When SrPbMo2O8 (I-4) is calculated with HSE06+BSE, the optical gap (lowest bright exciton) is 3.706 eV and the index of refraction at 589 nm (excitons included) is 2.268.
We ran G0W0+BSE on cubic MnKCl3 (remark: doubtful: the step to a band edge, which was taken from another method's bands, may not hold here) and found that its optical gap (lowest bright exciton) is 5.581 eV.